Simulation summary

LAK on r2SCAN geometries gives a Zn atom (neighbours O at 1.87, 1.92, 1.96 and 2.21 Å; nearest metal Zn at 2.60 Å; 2.49 Å from the defect) at an O vacancy (charge +2; the missing O was bonded to 1 In and 2 Zn; nearest metals In at 2.2 Å, Zn at 2.3 Å, Zn at 2.5 Å, In at 3.2 Å and In at 3.7 Å) in amorphous ternary oxide containing indium and zinc in a mole ratio of 5 to 1 (remark: such values missed their lab check; a learned potential made the glass) a quadrupole coupling C_Q of ⁶⁷Zn of 35.2 MHz and a field-gradient asymmetry η of 0.80. LAK on r2SCAN geometries predicts that a Zn atom (with a share of the trapped electrons; neighbours O at 1.91, 1.93 and 2.45 Å; nearest metal Ga at 2.39 Å; 2.9 Å from the defect) at interstitial H (charge -1; as a hydroxyl; nearest metals Ga at 2.5 Å, Zn at 2.6 Å, Ga at 2.7 Å, Zn at 2.7 Å and Zn at 2.9 Å) in amorphous Ga-Zn oxide (Ga:Zn = 2:1) (remark: such values missed their lab check; a learned potential made the glass; metals trap two of the electrons; includes a lasting rearrangement of the glass) has a quadrupole coupling C_Q of ⁶⁷Zn of 45.0 MHz and a field-gradient asymmetry η of 0.30. HSE06 on r2SCAN geometries predicts that a Zn atom (bonded to 4 O; 2.45 Å from the defect) at interstitial H (charge +1; as a hydroxyl; nearest metals In at 2.4 Å, Zn at 2.4 Å, Zn at 2.5 Å, Zn at 2.6 Å and Zn at 2.7 Å) in non-crystalline In–Ga–Zn oxide with [In]:[Ga]:[Zn] = 2:1:3 (remark: such values missed their lab check; a learned potential made the glass; the sign means little, as η is near 1) has a quadrupole coupling C_Q of ⁶⁷Zn of 15.7 MHz. r²SCAN gives a Zn atom (bonded to 4 O; 3.52 Å from the defect) at interstitial H (charge -1; as H on metal; nearest metals Ga at 1.5 Å, Ga at 2.6 Å, Zn at 2.9 Å, Zn at 3.0 Å and Ga at 3.1 Å) in amorphous ternary oxide containing gallium and zinc in a mole ratio of 1 to 2 (remark: such values missed their lab check; a learned potential made the glass; usually not the lowest form at this charge; includes a lasting rearrangement of the glass) a quadrupole coupling C_Q of ⁶⁷Zn of 24.2 MHz and a field-gradient asymmetry η of 0.19. LAK on r2SCAN geometries gives a Zn atom (bonded to 4 O; 2.75 Å from the defect) at interstitial H (charge -1; as H on metal; nearest metals In at 1.8 Å, Zn at 2.7 Å, In at 2.9 Å, In at 3.3 Å and Ga at 3.3 Å) in amorphous In-Ga-Zn oxide (In:Ga:Zn = 10:1:1) (remark: such values missed their lab check; a learned potential made the glass; the structure isn't a minimum in HSE06; usually not the lowest form at this charge) a quadrupole coupling C_Q of ⁶⁷Zn of 30.7 MHz. r²SCAN predicts that a Zn atom (bonded to 4 O; 2.46 Å from the defect) at interstitial H (charge +1; as a hydroxyl; nearest metals Zn at 2.5 Å, Zn at 2.5 Å, Zn at 2.7 Å, Zn at 2.7 Å and In at 2.8 Å) in amorphous ternary oxide containing indium and zinc in a mole ratio of 1 to 2 (remark: such values missed their lab check; a learned potential made the glass) has a quadrupole coupling C_Q of ⁶⁷Zn of 16.9 MHz and a field-gradient asymmetry η of 0.28. HSE06 on r2SCAN geometries gives a Zn atom (bonded to 4 O; 3.02 Å from the defect) at interstitial H (charge +1; as a hydroxyl; nearest metals Zn at 2.4 Å, Zn at 2.5 Å, Zn at 2.5 Å, Ga at 3.0 Å and Zn at 3.0 Å) in amorphous ternary oxide containing gallium and zinc in a mole ratio of 1 to 1 (remark: such values missed their lab check; a learned potential made the glass) a quadrupole coupling C_Q of ⁶⁷Zn of 23.4 MHz. HSE06 on r2SCAN geometries gives a Zn atom (neighbours O at 1.93, 1.95 and 1.97 Å; H at 1.69 Å; nearest metal Zn at 2.63 Å; 1.69 Å from the defect) at interstitial H (charge -1; as H on metal; nearest metals Zn at 1.7 Å, Zn at 2.0 Å, Zn at 2.4 Å, Zn at 2.5 Å and Zn at 2.9 Å) in amorphous Ga-Zn oxide (Ga:Zn = 1:5) (remark: such values missed their lab check; a learned potential made the glass; usually not the lowest form at this charge) a quadrupole coupling C_Q of ⁶⁷Zn of -6.0 MHz and a field-gradient asymmetry η of 0.70.